First-principles data

DFT-HSE06 run on wurtzite AlN (space group P63mc), Ni on Al's site, charge 0, spin 3/2, about C3v symmetry finished: N↑ − N↓ summed over all Al atoms = 0.08 electrons, N↑ − N↓ summed over all N atoms = 0.94 electrons, N↑ − N↓ summed over all Ni atoms = 1.98 electrons